Crystal & Case & Functional & Remark & Mean energy of the second-lowest majority-spin Hf d level in the conduction band above the valence band edge [eV] & E_min − E_VBM of the second-lowest majority-spin Hf d level in the conduction band [eV] & Maximum energy of the second-lowest majority-spin Hf d level within the conduction band above the VBM [eV] & Occupation of the second-lowest resonant Hf d level in the conduction band, spin-majority channel [%] & Share on Hf of the second-lowest majority-spin Hf d level in the conduction band [%] \\
\hline
F-43m GaAs containing 6.9×10²⁰ cm⁻³ of Hf_Ga defects (3.12% of Ga sites) & without spin-orbit coupling, periodic arrangement of neutral dopant atoms, undoped bulk r2SCAN cell dimensions & LAK on r²SCAN geometries & not checked against measurements & 2.35 & 2.03 & 2.50 & 0.0 & 30 \\